Task: estimate the r²SCAN result for the Bi_Mo defect (site 2 of 3) in a sheet of tantalum molybdenum selenide TaMo3Se8 (1/9 substitution).
Answer: DOS near EF (about ±0.4 eV) 0.340 states/eV per atom

Task: estimate the GGA-PBEsol result for Sb substituting for Sn (site 2 of 3) in Ir5Sn7 [I4mm] (14.3% Sb).
Answer: DOS near EF (about ±0.4 eV) 0.297 states/eV per atom